First-principles data

crystal  space group  case  method  remark  result
adsorbate-free Pd (111) facet  -  surface Pd atom (bonded to 9 Pd, and to Si of the adsorbate; 0.1 Å above the adsorbate-free surface's top heavy atom; Pd-Pd 2.73 to 2.80 Å, Pd-adsorbate Si 2.61 Å) beside reacted SiH2Cl2 (split into Cl2Si (on Pd) and 2 × H (on Pd)), surface coverage 0.95 nm⁻²  r2SCAN on r2SCAN+rVV10 geometries  other products may be lower  Bader charge of Pd (ground state) -0.01 e; Bader charge of Pd (with the core hole, counting its charge) 0.20 e
amorphous Si44O66 cell representing SiOₓ at x = 1.5  -  reaction Si-Si + HCl → Si-Cl + H-Si of one molecule with one Si-Si bond, cleaving one typical 2.37 Å bond, attacked Si center with 3 O and 1 Si ligands, leaving Si with 2 O and 2 Si, angles to the bond at the leaving atom 99°, 109° and 117°  transition-state theory on r2SCAN+rVV10  not checked against measurements; the glass is a bond-switching model; other bonds change too; may be several orders of magnitude too high; no tunnelling or back reaction  log10 of the rate constant in s⁻¹ (once the molecule is beside the bond, 25 °C) -4.6; log10 of the rate per bond in s⁻¹ (in equilibrium with the gas at 1 bar, 25 °C) -26.5
reaction CH3C* → CH3* + C* on theta-CuAl2(101) with mixed Al/Cu termination  -  -  harmonic transition-state theory on rev-vdW-DF2  this method missed its lab check on barriers; the surface itself rearranges; a lower minimum than the products' lies just after the saddle  log10 of the backward rate constant in s⁻¹ (300 °C, per site at unit coverages) -0.6
Ge(111), with one H on each top Ge atom  -  N atom (in C6H18HfN3; bonded to 2 C and Hf; one of 3 alike) of the adsorbed product of the step Ge-H* + Hf(NMe2)4 → Ge-Hf(NMe2)3* + HNMe2, coverage 0.80 per nm²  r2SCAN on r2SCAN+rVV10 geometries  the product may have lower forms  Bader charge of N (ground state) -1.30 e; Bader charge of N (with the core hole, counting its charge) -1.20 e; adsorbate's gain of Bader electrons with the core hole (which overstates the charge transfer) 0.21
gaseous RuMe  -  name: methylruthenium  binary-encounter-Bethe (BEB) theory on G0W0 levels//ωB97X-D3(BJ)  not checked against measurements  electron-impact ionization rate coefficient (Maxwellian electrons, kT = 2 eV) 1.2e-15 m³/s; electron-impact ionization rate coefficient (Maxwellian electrons, kT = 3 eV) 6.4e-15 m³/s; electron-impact ionization rate coefficient (Maxwellian electrons, kT = 5 eV) 2.8e-14 m³/s; electron-impact ionization rate coefficient (Maxwellian electrons, kT = 10 eV) 1.1e-13 m³/s
zinc-blende gallium phosphide  F-43m  O-H pair (O_P–H_i), defect charge of 0  DFT-r2SCAN  such values missed their lab check, which had only other elements; one k-point can split like atoms by about 0.3 eV  initial-state Ga 2p binding-energy shift from the perfect crystal (one atom 6.0 Å from the defect's centre) -0.16 eV
reaction Ti(N(CH3)2)3(NH3)(Cp)* → Ti(N(CH3)2)3(Cp)* + NH3* on N/Ti-terminated TiN(100)  -  -  r2SCAN+rVV10//rev-vdW-DF2  this method puts whole depositions too far uphill  reaction energy (each species adsorbed separately) -0.31 eV
2-atom Zn nucleus on a Cu(111) substrate  -  most favorable lying-down configuration  r2SCAN+rVV10  -  shortest Zn-Zn distance within the cluster 2.60 Å; shortest distance to a surface Cu atom 2.41 Å; net Bader charge on the cluster 0.30 e; net Hirshfeld spin moment on the cluster 0.0 μB; adhesion energy against the free cluster frozen in this shape (positive if bound) 3.02 eV
wurtzite Zn0.67Mg0.33O doped with Si (2.08% of cation sites), charge-compensated by cation vacancies (2.08% of cation sites)  -  σ = 0, Zn30Mg16SiO48 SQS (one configuration), homogeneous P reversal, wurtzite → h-BN-like → inverted wurtzite  DFT-PBEsol  the same calculation in r2SCAN+rVV10 missed its lab check; real films switch at far lower fields  intrinsic coercive field from the path's steepest slope (forward) 11.7 MV/cm; intrinsic coercive field from the path's steepest slope (backward) 10.7 MV/cm
beta-silicon nitride  -  Pd-for-Si substitution (PdSi), 0 charge state, S = 1, near-C1 symmetry  r2SCAN on HSE06 geometries  the ground state is unsure  net spin on all the N atoms 1.11 electrons; net spin on all the Pd atoms 0.82 electrons; net spin on all the Si atoms 0.07 electrons
a-In–Ga–Zn–O with cation ratio In:Ga:Zn = 1:3:2  -  O atom (bonded to 3 Ga and 1 Zn; 2.63 Å from the defect) at interstitial H (charge -1; as a hydroxyl; nearest metals Ga at 2.4 Å, Ga at 2.7 Å, Ga at 2.7 Å, In at 2.7 Å and In at 2.8 Å)  DFT-r2SCAN  not checked against measurements; a learned potential made the glass; metals trap two of the electrons, and in HSE06 such forms are almost never as stable as charge +1; without the cell's charged background, about 0.2 eV higher per unit of positive charge; with the core hole its sign may differ  initial-state O 1s binding-energy shift (relative to its element's mean in the defect-free film) -0.13 eV; initial-state O 1s binding-energy shift (relative to the same atom without the defect) 0.10 eV
MoN  Pnma  La migration by the vacancy mechanism, on Mo's site, paired with a vacancy of Mo, axes b < c < a  DFT-r2SCAN  not checked against measurements; the perfect host can distort, which makes this less sure; a structure wasn't relaxed in its final electronic state  solute-vacancy binding energy (positive if they attract) 1.91 eV
O vacancy with 2 N in place of 2 O beside it near the interface of monoclinic HfO2(001) on amorphous SiO2  -  0.2 Å from interface 1 in m-HfO2  DFT-HSE06  one site in one model; involves a charge at which two N have bonded as N2 or its anion; the defect moves or rebonds away from this site  net spin moment (charge state +2) 0.00 μB
α-quartz SiO2(0001) with 9.7 geminal silanols per nm², F-substituted at 6.3 OH sites per nm²  -  one impact of a neutral 25 eV Ar atom, incident along the normal, aimed at a point 0.1 Å from the highest Si atom, on a line that passes 1.10 Å from F 0.1 Å above the top and 1.50 Å from O 0.4 Å below the top, slab at 0 K  r2SCAN molecular dynamics  one trajectory, not a mean  greatest depth of the Ar (below the host's highest atom, negative above it) -0.33 Å; closest approach of the projectile to any F atom 1.73 Å; closest approach of the projectile to any H atom 2.04 Å; closest approach of the projectile to any O atom 1.93 Å; closest approach of the projectile to any Si atom 1.72 Å
In-Ga-O in the amorphous phase (In:Ga at. ratio 1:5)  -  O atom (bonded to 1 In and 2 Ga at 1.78 to 2.11 Å), defect-free, melt-quenched sample 3  HSE06 on r2SCAN geometries  such values missed their lab check; a learned potential made the glass  quadrupole coupling C_Q of ¹⁷O 5.90 MHz
bare Ir(111)  -  band of the antisymmetric C-H stretch of CH3 bonded to Ir (2 modes per cell) at the reacting site before the step Me* → CH2* + H* (earlier: Me is adsorbed alone), 1.0 nm² cell  r2SCAN+rVV10  -  mean length of the stretching bonds 1.092 Å; Cartesian force constant between the bond's two atoms (along the bond) 30.4 eV/Å²
underdense amorphous InGaZnO4 of density 4.75 g/cm³  -  H atom (neighbours In at 1.90 Å (which has 5 O), In at 1.97 Å (3 O); nearest O at 2.65 and 2.88 Å) at an O vacancy holding one H (charge 0; as H on metal; the missing O was bonded to 2 In and 1 Zn; nearest metals In at 1.6 Å, Zn at 2.4 Å, In at 2.4 Å, Ga at 3.0 Å and In at 3.7 Å)  LAK on r2SCAN geometries  not checked against measurements; a learned potential made the glass; it may ionize in a larger cell; this form is never the stable one in HSE06  isotropic ¹H hyperfine coupling 176 MHz; principal ¹H hyperfine value (smallest in size) 170 MHz; principal ¹H hyperfine value (middle in size) 172 MHz; principal ¹H hyperfine value (largest in size) 187 MHz
short-circuited WSi2(110)/wurtzite Al0.86B0.14N(0001)/WSi2(110) capacitor  -  8 cation planes thick, ordered alloy with zigzag chains of the rarer cation, tetragonal WSi2 strained to fit the film, single domain  TASK on r2SCAN+rVV10 geometries  not checked against measurements; an interface reacted  out-of-plane electric field in the film (negative if it opposes the polarization) -3.3 MV/cm
monoclinic HfO2  P21/c  Y on Hf's site next to Zr on Hf's site, charge 0, spin 1/2, about C1 symmetry, nucleus: Zr with 7 O at 1.99 to 2.26 Å, part of the defect, 3.72 Å from the atom with the most spin  r2SCAN on HSE06 geometries  the sign means little, as η is near 1  quadrupole coupling eQVzz/h of ⁹¹Zr -28.3 MHz
a-In–Ga–Zn–O with cation ratio In:Ga:Zn = 2:1:3  -  O atom (bonded to 1 In, 1 Ga and 1 Zn; to 2 In, 1 Ga and 1 Zn without the defect; 3.67 Å from the defect) at an O vacancy (charge +2; the missing O was bonded to 3 In and 1 Zn; nearest metals Zn at 2.1 Å, In at 2.2 Å, In at 2.4 Å, In at 2.6 Å and In at 3.5 Å)  LAK on r2SCAN geometries  such values missed their lab check; a learned potential made the glass; includes a lasting rearrangement of the glass  quadrupole coupling C_Q of ¹⁷O 4.64 MHz
H-containing B_C complex near the SiO2/4H-SiC(11-20) interface  -  distance 2.2 Å from interface 1 into 4H-SiC  TASK  one site in one model; shallow levels aren't counted  stable charge with the Fermi level at the VBM of 4H-SiC 1 e; stable charge with the Fermi level at the CBM of 4H-SiC 0.00 e
transfer of N(CH3)2 from adsorbed Al(N(CH3)2)Cl to the Al-terminated NiAl(100) surface leaving adsorbed AlCl  -  -  r2SCAN+rVV10//rev-vdW-DF2  the same calculation in rev-vdW-DF2 missed its lab check  activation barrier from the adsorbed reactant 1.02 eV
interstitial Mo in amorphous WO3  -  electron chemical potential at midgap  HSE06 on r2SCAN geometries  not checked against measurements; a learned potential made the glass  most stable charge state 6 e
amorphous Ga-Zn oxide (Ga:Zn = 2:1)  -  Ga atom (bonded to 4 O; 3.75 Å from the defect) at an O vacancy (charge +2; the missing O was bonded to 2 Ga and 1 Zn; nearest metals Zn at 2.2 Å, Ga at 2.7 Å, Ga at 3.3 Å, Ga at 3.5 Å and Zn at 3.5 Å)  LAK on r2SCAN geometries  such values missed their lab check; a learned potential made the glass  quadrupole coupling C_Q of ⁷¹Ga -13.6 MHz
Ti2AlC  P6_3/mmc  Cl trapped at a vacancy of Al  RPBE on rescaled r2SCAN geometries  not checked against measurements  log10 of the vacancies per host atom needed to trap half of the Cl (100 °C) -48.0; log10 of the vacancies per host atom needed to trap half of the Cl (400 °C) -27.3; log10 of the vacancies per host atom needed to trap half of the Cl (800 °C) -17.7
Si_2O≡Si• center near the interface in model 2 of HfO2/SiO2 on Si(001)  -  0.5 Å into the Si from interface 1, the upper (001) face of Si against SiO2, total charge 0, reaction: Si• + NH3 → Si-NH2 + H  DFT-r2SCAN  one path at one site in one model; the bonds that change differ from those named; the released atom ends up bonded, not free; not checked against measurements  energy of the transition state relative to the neutral dangling bond alone and NH3 in the gas -0.19 eV; energy of the final state relative to the neutral dangling bond alone and NH3 in the gas -1.62 eV
a Si vacancy near the interface of Hf0.5Zr0.5O2/SiO2 on Si(001)  -  1.7 Å into the Si from interface 1, the upper (001) face of Si against SiO2, at a site bonded to 4 Si  DFT-HSE06  one site in one model  net spin moment (charge state -2) 0.00 μB; shortest distance across the vacancy, Si-Si (charge state -2) 2.74 Å
interstitial N at the coincidence interface of tetragonal MoSi2(110) with O-terminated α-quartz SiO2(0001)  -  one solute atom per 1.59 nm², with SiO2 strained 4.4% and 4% to fit a 9:7 surface-cell match at 19° rotation  DFT-r2SCAN  this method missed its lab check; an idealized interface, with no sites tried inside the SiO2; the partner has distorted; the conductor would break within itself first; the fracture surfaces are metastable; the bare oxygen-rich face may have a lower form  Rice-Wang change in the work of separation per solute atom (negative if embrittling) (solute on the MoSi2 fracture surface) -0.36 eV; change in the work of separation per area (solute on the MoSi2 fracture surface) -0.04 J/m²
Ga-Zn-O in the amorphous phase (Ga:Zn at. ratio 1:1)  -  O atom (bonded to 2 Ga and 2 Zn at 1.85 to 2.14 Å), defect-free, melt-quenched sample 4  HSE06 on r2SCAN geometries  such values missed their lab check; a learned potential made the glass  quadrupole coupling C_Q of ¹⁷O 3.27 MHz
SiC  P63mc  interstitial Si at the Si core of the basal 90° Shockley partial, 4H polytype, Burgers vector 1/3⟨1-100⟩, line along ⟨11-20⟩, glide plane (0001), core structure: glide set, with the single-period reconstruction, one defect per 12.3 Å of line  DFT-r2SCAN  -  distance of its best site from the core's centre (charge 0) 0.6 Å; excess Voronoi volume of its best site in the clean core (charge 0) 9.0 %
HfZrO4  Pc  Mg on Hf's site next to Y on Hf's site, polar orthorhombic phase, Hf and Zr in alternate (001) planes, charge 0, spin 1/2, about C1 symmetry, nucleus: Zr with 7 O at 2.06 to 2.27 Å, 2.1 Å from the atom with the most spin  PBEsol on HSE06 geometries  a lower, rearranged state exists; the isotropic part is numerically unsure by about 3 MHz; the isotropic part lacks core polarization  isotropic ⁹¹Zr hyperfine coupling a 7.33 MHz
the reaction HI* → H* + I* on Ru(0001) precovered with 1.9 chd per nm²  -  1.59 nm² cell, chd: 1,3-cyclohexadiene  r2SCAN+rVV10//rev-vdW-DF2  the same calculation in rev-vdW-DF2 missed its lab check on clean surfaces' barriers; any barrier to entering the layer is left out; the saddle is mainly another motion than the bond's breaking  energy of the transition state relative to the gas-phase reactant -0.70 eV